DFT results

Li$_2$InGaTe$_4$ (I$\bar{4}$) by r²SCAN+rVV10 => net magnetic moment μ 0.00 μ_B/atom
Sn7Ge15IrSbO48 (P1) by r²SCANh => net magnetic moment μ 0.00 μ_B/atom
MgPtIn (F$\bar{4}$3m) by r2SCAN => net magnetic moment μ 0.00 μ_B/atom
ScHfAsP (P4/nmm) by r²SCAN+rVV10 => net magnetic moment μ 0.00 μ_B/atom
Cs$_2$Ag (P4$_2$/mnm) by r2SCAN => net magnetic moment μ 0.25 μ_B/atom
CsYSiS$_4$ (P2$_1$2$_1$2$_1$) by r2SCAN => net magnetic moment μ 0.00 μ_B/atom
UPt4Au (F-43m) by r2SCAN => net magnetic moment μ 0.00 μ_B/atom
NaTlSnO4 (Pnma) by r2SCAN => net magnetic moment μ 0.00 μ_B/atom
LiZr$_3$NiPt$_2$AlSn$_2$ (Imm2) by PBEsol => net magnetic moment μ 0.00 μ_B/atom
Zn$_3$In$_{36}$CrN$_{40}$ (Pm) by r2SCAN => net magnetic moment μ 0.00 μ_B/atom
RaSnO$_3$ (Pm$\bar{3}$m) by r²SCAN+rVV10 => net magnetic moment μ 0.00 μ_B/atom
Be$_2$In$_3$Al$_2$Si$_2$N$_9$ (Pna2$_1$) by HSEsol => net magnetic moment μ 0.00 μ_B/atom